Calculated properties

- cubic iron (space group Fm-3m): rSCAN net magnetic moment μ 2.54 μB per atom [expt.: Fe (bcc, Im-3m): saturation moment per atom = 2.2 μB]